Simulation summary

1. Ti₅Si₃ (space group P6₃/mcm), Br at an interstitial site, p(HBr) = p(H₂) = 1 bar, assuming no compound formation: DFT-r2SCAN (remark: not checked against measurements) log10 of the bromine solubility (atoms per host atom) at 100 °C -10.9, log10 of the bromine solubility (atoms per host atom) at 400 °C -8.9, log10 of the bromine solubility (atoms per host atom) at 800 °C -7.8